Computed values

MoAs2 in C2/m, r2SCAN structure, axes b < c < a by r2SCAN with spin–orbit coupling → mean Fermi velocity v_F 4.24 ×10⁵ m/s
YMgCu4 in F-43m, crystal structure from r2SCAN by PBEsol → mean Fermi velocity v_F 5.53 ×10⁵ m/s
Pd5In3 in Pbam, r²SCAN meta-GGA geometry, axes labelled b, a, c from longest to shortest by PBEsol → mean Fermi velocity v_F 5.16 ×10⁵ m/s
Pd7Se2 in P2_1/c, r2SCAN cell and atomic positions, with c > a > b by HSE06 → mean Fermi velocity v_F 3.96 ×10⁵ m/s